the CrVO4-type GaPO4 (112) surface (Cmcm, #63) was studied in r2SCAN, where its ionization potential equals 8.20 eV.
Within r2SCAN, Al2CaAs2 (P63/mmc, #194) is found to have a net magnetic moment of 0.00 μB per atom.
Within r2SCAN, CuTh (Cmcm, #63) is found to have a mean energy of a set of vacancies of 1.78 eV.
TiAlAcSrO6 (R3m, #160) was studied in HSE06, where its volume equals 11.6 Å³ per atom.
Within HSE06, Sn4TiBe5Cu4Li6S20 (I-4, #82) is found to have a net magnetic moment of 0.00 μB per atom.
SnCd30Se24S8 (P-43m, #215) was studied in r2SCAN+rVV10, where its bulk modulus equals 47 GPa.
Al4SiO8 (C2/m) was studied in r2SCAN, where its volume equals 9.5 Å³ per atom.
Within PBEsol, MoTaC2 (P63/mmc, #194) is found to have a shear modulus of 169 GPa and a Young's modulus of 438 GPa.
Within r2SCAN, Sr2TeF2 (I4/mmm, #139) is found to have a net magnetic moment of 0.00 μB per atom.
Al2In2SbAs3 (C2, #5) was studied in r2SCAN+rVV10, where its density equals 4.90 g/cm³, its energy above competing phases equals 42 meV/atom and its cohesive energy equals 3.50 eV/atom.
ReZnSiO2N2 (P-4m2, #115) was studied in DD-r2SCANH with spin-orbit coupling, where its excess of the least direct gap over the band gap by DD-r2SCANH equals 0.04 eV.
The (001) surface of ScTaGe (Pnma) was studied in r2SCAN, where its work function equals 3.65 eV.
the LaTlO2 (0001) surface (R-3m, #166) was studied in r2SCAN, where its ionization potential equals 5.12 eV.
Within r2SCAN, Na6SbAsO6 (Fmm2, #42) is found to have a volume of 14.7 Å³ per atom.
Within the study of a defect (r2SCAN, against HSE06's band edges, with one trapped carrier's self-interaction removed), P on S's site in Tl4BeAl4Si2S13 (I-4c2) is found to have a defect's formation energy in mid-gap, under the growth that favours it of 0.43 eV.
Al4Ga2O9 (P3c1, #158) was studied in r2SCAN, where its volume equals 8.9 Å³ per atom.